Calculated properties

| Crystal | Case | Functional | Remark | Binding energy of H relative to an interstitial H 1.8 Å into the amorphous Si3N4, EF at the valence-band maximum of GaN (positive = bound) [eV] |
|---|---|---|---|---|
| N dangling bond back-bonded to two Si with H added, near the interface of Si3N4 with the polar faces of GaN | interface 2, GaN (000-1) (N face)/amorphous Si3N4, d = 1.8 Å into the Si3N4 | r²SCAN | one site in one model; a lower structure may be missing; a form with H as a separate proton is probably lower; not checked against measurements | -0.56 |